Formula & System & Theory & Result \\
\hline
gallium mononitride (GaN) & iron–arsenic complex (Fe_Ga–As_N), spin-2 center in the -1 charge state, symmetry close to C1 & DD-PBE0 on HSE06 geometries & total spin population on the As atoms 0.06 electrons; total spin population on the Fe atoms 3.48 electrons; total spin population on the Ga atoms 0.12 electrons; total spin population on the N atoms 0.34 electrons \\
gallium monoarsenide (GaAs) & platinum dopant on a gallium site (Pt_Ga), spin-1/2 center with charge -2, near-Cs symmetry & DD-PBE0 on HSE06 geometries & total spin population on the As atoms 0.45 electrons; total spin population on the Ga atoms 0.17 electrons; total spin population on the Pt atoms 0.38 electrons \\